DFT results

1. tetragonal Rb2RuCl4Br2 (space group I4/mmm, #139), (100) facet, 3.6-Å-thick slab: HSE06 valence band maximum below the vacuum level 7.0 eV
2. monoclinic HfSnPtSe6 (space group Cm, #8), two-dimensional crystal, layer number N = 1: PBEsol valence band maximum below the vacuum level 5.6 eV
3. rhombohedral Ga3B2NP4 (space group R3m, #160), (11-20) facet, 3.4-Å-thick slab: WC valence band maximum below the vacuum level 5.6 eV
4. trigonal InAl2PSb2 (space group P3m1, #156), (11-20) facet, 6.4-Å-thick slab: HISS (remark: doubtful: this k-mesh is coarse for a metal) valence band maximum below the vacuum level 5.6 eV
5. monoclinic CoCrS2Br2 (space group P21/m, #11), two-dimensional crystal, layer number N = 1: rev-vdW-DF2 valence band maximum below the vacuum level 5.9 eV
6. tetragonal CdSe (space group P42/mnm, #136), (001) facet, 6.5-Å-thick slab: N12 valence band maximum below the vacuum level 5.3 eV [expt.: CdSe (P63mc): ionisation energy = 6.65 eV]
7. tetragonal La2Ta2O5Se2 (space group I4/mmm, #139), (101) facet, 8.0-Å-thick slab: r2SCAN valence band maximum below the vacuum level 5.0 eV
8. RhPoBr, neutral polonium monovacancy (V_Po) in a sheet, simulation box of 36 atoms: LDA (remark: doubtful) valence band maximum below the vacuum level 5.0 eV
9. rhombohedral CsLaTe2 (space group R-3m, #166), (11-20) facet, 11.7-Å-thick slab: PBEsol valence band maximum below the vacuum level 4.1 eV
10. rhombohedral ordered In0.25Al0.75As0.75Sb0.25 (space group R3m, #160), (11-20) facet, 8.4-Å-thick slab: SCAN+rVV10 valence band maximum below the vacuum level 5.3 eV
11. perovskite SrHfS3, (100) facet, 7.0-Å-thick slab: r²SCAN+D3(BJ)+SOC valence band maximum below the vacuum level 6.3 eV
12. monoclinic LiPoO2Br (space group P21/m, #11), (001) facet, 21.5-Å-thick slab: SG4 valence band maximum below the vacuum level 5.7 eV